crystal, space group, method, B_0 [GPa]
monoclinic LaCuSe₂, P2₁/c, r2SCAN meta-GGA, 63
tetragonal beryllium tungstate, I4̄, r2SCAN+rVV10, 7
tetragonal MnIr₄, I4/m, r2SCAN meta-GGA, 298
Fe5(BO3)4, P-1, r2SCAN+U, 130
WMn2Zn, Fm-3m, DFT (PBEsol), 246
rhombohedral Na₂Ba₃HgPo₂Te₂, R3̄m, r2SCAN+rVV10, 28
monoclinic In₂SiO₅, P2₁/c, r2SCAN meta-GGA, 169
rhombohedral HgMnTe₃O₁₂, R3̄, r2SCAN+U, 123
hexagonal Nb₁₂InSnSi₄C₆, P6̄, r2SCAN meta-GGA, 196
cubic Li₂AgSb, F4̄3m, r2SCAN+rVV10, 53
tetragonal CuAlI₄, P4̄2c, r2SCAN+rVV10, 16
orthorhombic Sr₂ScGaSe₅, Cmc2₁, r2SCAN meta-GGA, 44